{"compound": "spinel CdAl2O4", "space_group": "Fd-3m", "method": "r²SCAN0", "high-frequency dielectric constant": 3.18, "lowest zone-center optical phonon frequency [cm-1]": 146, "highest zone-centre phonon wavenumber with the longitudinal-optical (LO) correction [cm-1]": 822}
{"compound": "MgHfO3", "space_group": "R-3", "method": "r2SCAN", "high-frequency dielectric constant": 3.71, "lowest zone-center optical phonon frequency [cm-1]": 131, "highest zone-centre phonon wavenumber with the longitudinal-optical (LO) correction [cm-1]": 718, "mean polar phonon frequency [cm-1]": 317}
{"compound": "Li2ZnGeO4", "space_group": "Pc", "method": "r2SCAN", "high-frequency dielectric constant": 3.10}
{"compound": "cubic double perovskite Sr2AlTaO6", "method": "r²SCANh", "high-frequency dielectric constant": 3.87, "lowest zone-center optical phonon frequency [cm-1]": 56, "highest zone-centre phonon wavenumber with the longitudinal-optical (LO) correction [cm-1]": 881}